Co2FeGa in Fm-3m, (111) surface
functional: r2SCAN
surface energy σ: 2.6 J/m^2